{"formula": "tetragonal GaMnV", "sg": "I4mm, #107", "xc": "r2SCAN meta-GGA", "average volume per atom [Å³/atom]": 12.5}
{"formula": "tetragonal Zn₄AgBa₅", "sg": "P4/mmm, #123", "xc": "WC", "average volume per atom [Å³/atom]": 30.1}
{"formula": "tetragonal Nb₅Li₂K₃O₁₅", "sg": "P4/mbm, #127", "case": "+1.5% equibiaxial strain in (110)", "xc": "HSE06 hybrid DFT", "average volume per atom [Å³/atom]": 12.9}
{"formula": "NaLiV3O7", "sg": "Fmmm", "xc": "PBE+U", "average volume per atom [Å³/atom]": 11.1}